DFT results

Boltzmann equation in r2SCAN, with Ge's mass set to 300 predicts that antifluorite Mg₂Ge (temperature: 300, grain: 50, mass of: Ge, mass: 300.0) has a mean phonon thermal conductivity κph for 50 nm grains at 300 K from the Boltzmann transport equation with r2SCAN force constants and an altered mass for one atomic species of 4.13 W/(m·K).